Simulation summary

Formula	Symmetry	Case	Method	Remark	Highest phonon wavenumber at q = 0 (without LO–TO splitting) [1/cm]
GaAl2As3	P3m1	+2.4% equibiaxial strain in (0001)	PET-MAD-S 1.6+D3(BJ) (machine-learned potential)	without LO-TO splitting	377